First-principles data

tau-AlMn (space group P4/mmm) by PET-OMat-S (machine-learned potential) → Hill-averaged shear modulus G_H 90.98 GPa, Young's modulus (Voigt–Reuss–Hill average) 224.2 GPa, c11 299.5 GPa, c12 49.73 GPa, c13 92.12 GPa, c33 197.4 GPa
rhombohedral La2FeAlO6 (space group No. 148) by PET-OMat-S (machine-learned potential) → Hill-averaged shear modulus G_H 90.87 GPa, Young's modulus (Voigt–Reuss–Hill average) 188.2 GPa, c11 186.1 GPa, c12 8.41 GPa, c13 0.22 GPa, c33 219.2 GPa
rhombohedral Ru4Ge3Si (space group No. 146) by DFT-PBE → Hill-averaged shear modulus G_H 85.42 GPa, Young's modulus (Voigt–Reuss–Hill average) 221.5 GPa, c11 317.6 GPa, c12 124.0 GPa, c13 101.5 GPa, c33 344.8 GPa
CaMg2Bi2 (space group P-3m1) by PET-OMAD-S (machine-learned potential) → Hill-averaged shear modulus G_H 23.86 GPa, Young's modulus (Voigt–Reuss–Hill average) 58.45 GPa, c11 68.31 GPa, c12 22.65 GPa, c13 19.01 GPa, c33 61.57 GPa
monoclinic Ti7CoSi8 (space group No. 6) by MACE-MPA-0 (machine-learned potential) → Hill-averaged shear modulus G_H 77.68 GPa, Young's modulus (Voigt–Reuss–Hill average) 198.3 GPa, VRH Poisson's ratio 0.276, longitudinal wave speed c_L in a polycrystal 7.479 km s⁻¹, polycrystalline shear wave velocity 4.160 km s⁻¹, Θ_D (elastic) 568.2 K
Hg4ZnSeTe4 (space group I-4) by SevenNet-l3i5 (machine-learned potential) → Hill-averaged shear modulus G_H 13.40 GPa, Young's modulus (Voigt–Reuss–Hill average) 35.89 GPa, c11 51.36 GPa, c12 27.78 GPa, c13 32.20 GPa, c33 47.12 GPa
rhombohedral PtNi3Ge4 (space group No. 146) by MACE-MPA-0 (machine-learned potential) → Hill-averaged shear modulus G_H 18.60 GPa, Young's modulus (Voigt–Reuss–Hill average) 53.15 GPa, c11 150.3 GPa, c12 115.6 GPa, c13 108.7 GPa, c33 154.3 GPa
tetragonal Ti2TaNbRu4 (space group No. 123) by PET-OMAD-S (machine-learned potential) → Hill-averaged shear modulus G_H 73.28 GPa, Young's modulus (Voigt–Reuss–Hill average) 198.6 GPa, c11 333.8 GPa, c12 159.7 GPa, c13 190.7 GPa, c33 309.9 GPa